{"formula": "tantalum nitride (TaN)", "sg": "No. 187", "case": "structure type WC, uniaxial strain ⊥ (0001), laterally clamped", "xc": "r2SCAN meta-GGA", "length of the most stretched Ta–N bond at 0% tensile strain [Å]": 2.226, "length of the most stretched Ta–N bond at 1.2% tensile strain [Å]": 2.237, "length of the most stretched Ta–N bond at 3% tensile strain [Å]": 2.254, "length of the most stretched Ta–N bond at 6% tensile strain [Å]": 2.283, "length of the most stretched Ta–N bond at 9% tensile strain [Å]": 2.312, "length of the most stretched Ta–N bond at 12% tensile strain [Å]": 2.341}